When cubic zinc(II) selenide in Fm-3m (at a pressure of 2 GPa) is calculated with HSE, the density of states within about 0.2 eV of the Fermi level is 0.145 states/eV per atom.

When tetragonal NdAuIn3 in I4mm (same cell size and shape as NdCuIn3) is calculated with GGA-PBEsol, the density of states within about 0.2 eV of the Fermi level is 1.519 states/eV per atom, the spin polarisation near the Fermi level is 77.39 % and the largest spin moment on one atom is 3.172 μB.

We ran r²SCAN+D3(BJ)-ATM on 6R-TaSe2 in R3m (at 1.5 GPa) and found that its density of states within about 0.2 eV of the Fermi level is 0.579 states/eV per atom.

We ran DFT-LDA on tetragonal Ta5W4Ru in P4/mmm and found that its density of states within about 0.2 eV of the Fermi level is 0.501 states/eV per atom.

When orthorhombic Mn2PtPdNi4 in Pmm2 is calculated with rMS-RPBEl, the density of states within about 0.2 eV of the Fermi level is 0.559 states/eV per atom, the spin polarisation near the Fermi level is -19.81 % and the largest spin moment on one atom is 3.719 μB.

We ran GGA-PBEsol on orthorhombic Sc4C in Cmce (same cell size and shape as Sc4O) and found that its density of states within about 0.2 eV of the Fermi level is 1.538 states/eV per atom.

When cubic ordered Si0.5Sn0.5 in Fm-3m is calculated with DFT-LDA, the density of states within about 0.2 eV of the Fermi level is 0.518 states/eV per atom, the mean Fermi velocity is 12.95 10⁵ m/s and the energy relative to the P3m1 structure is 133.9 meV/atom.

We ran r²SCAN on monoclinic Sr5LaN4 in C2/m ((100)-plane biaxial strain: +1%) (remark: doubtful: the average over energy may be far from the value at the Fermi level itself, and can even change the other way) and found that its density of states within about 0.2 eV of the Fermi level is 0.281 states/eV per atom.

When BaIr2BAs in I4mm (+5.4% shear strain between [110] and [001]) is calculated with AM05, the density of states within about 0.2 eV of the Fermi level is 0.285 states/eV per atom.

We ran DFT-LDA on Fe2In3 in P-3m1 and found that its density of states within about 0.2 eV of the Fermi level is 0.759 states/eV per atom, its spin polarisation near the Fermi level is -58.08 %, its shear modulus (Hill average) is 34.92 GPa, its Young's modulus (Hill average) is 94.15 GPa, its elastic constant C11 is 147.5 GPa and its elastic constant C12 is 112.6 GPa.

When AuCu2GeTe4 in I-42m (+3% biaxial strain in the (001) plane) is calculated with HSE, the density of states within about 0.2 eV of the Fermi level is 0.463 states/eV per atom.

When trigonal TiNb3CN3 in P3m1 ((0001)-plane biaxial strain: +1.6%) is calculated with GGA-PBEsol, the density of states within about 0.2 eV of the Fermi level is 0.422 states/eV per atom, the energy relative to the unstrained cell is 4.821 meV/atom and the mean in-plane stress, positive in tension is 4.673 GPa.

When Ca2AuCu4As3 in P-4m2 is calculated with HSE, the density of states within about 0.2 eV of the Fermi level is 0.190 states/eV per atom.

We ran r²SCAN on rhombohedral ordered Sn0.5Si0.125Ge0.375 in R3m and found that its density of states within about 0.2 eV of the Fermi level is 0.096 states/eV per atom.

When rhombohedral Ta2W3 in R-3m ([0001] axis strained uniaxially by -4.5%) is calculated with vdW-DF-cx, the density of states within about 0.2 eV of the Fermi level is 0.514 states/eV per atom, the energy relative to the unstrained cell is 36.44 meV/atom and the uniaxial stress, positive in tension is -17.12 GPa.

When tetragonal UPt5Al2 in I4/mmm is calculated with DFT-LDA, the density of states within about 0.2 eV of the Fermi level is 1.165 states/eV per atom, the spin polarisation near the Fermi level is 74.41 % and the largest spin moment on one atom is 1.652 μB.

We ran HSE12s on orthorhombic Au2GaSn2 in Cmc2_1 ([010] axis strained uniaxially by -1.2%) and found that its density of states within about 0.2 eV of the Fermi level is 0.223 states/eV per atom, its energy relative to the unstrained cell is 0.671 meV/atom and its uniaxial stress, positive in tension is -0.719 GPa.

We ran r²SCAN-L on tetragonal TiRhAgAl in I-4m2 (same cell size and shape as TiCoAgAl) and found that its density of states within about 0.2 eV of the Fermi level is 0.827 states/eV per atom and its mean Fermi velocity is 2.607 10⁵ m/s.

We ran GGA-PBEsol on Pt3Ag7 in C2/m (+1.5% biaxial strain in the (001) plane, other dimensions held) and found that its density of states within about 0.2 eV of the Fermi level is 0.388 states/eV per atom, its energy relative to the unstrained cell is 7.562 meV/atom and its mean in-plane stress, positive in tension is 4.798 GPa.

We ran r²SCAN on cubic Hf2Co6C in Fm-3m and found that its density of states within about 0.2 eV of the Fermi level is 0.322 states/eV per atom, its spin polarisation near the Fermi level is -74.24 %, its shear modulus (Hill average) is 113.7 GPa, its Young's modulus (Hill average) is 292.9 GPa, its elastic constant C11 is 351.2 GPa and its elastic constant C12 is 170.2 GPa.

When rhombohedral CuCo2IO6 in R3 is calculated with r²SCAN, the density of states within about 0.2 eV of the Fermi level is 0.437 states/eV per atom, the spin polarisation near the Fermi level is -96.74 % and the largest spin moment on one atom is 2.608 μB.

When tetragonal Ta2MnRu in P4/mmm is calculated with r²SCAN, the density of states within about 0.2 eV of the Fermi level is 0.597 states/eV per atom, the mean Fermi velocity is 3.527 10⁵ m/s and the largest spin moment on one atom is 0.000 μB.

When Pd2AuSn in P4/mmm is calculated with HSEsol (remark: doubtful: it relaxed to a cell whose proportions differ from the given one's by over 8%), the density of states within about 0.2 eV of the Fermi level is 0.295 states/eV per atom, the mean Fermi velocity is 7.752 10⁵ m/s, the shear modulus (Hill average) is 32.13 GPa, the Young's modulus (Hill average) is 90.64 GPa, the elastic constant C11 is 240.3 GPa and the elastic constant C12 is 93.75 GPa.

We ran MS-B86bl on MnCo3Pt2Ni2 in P-4m2 and found that its density of states within about 0.2 eV of the Fermi level is 0.531 states/eV per atom, its spin polarisation near the Fermi level is -36.15 % and its largest spin moment on one atom is 3.660 μB.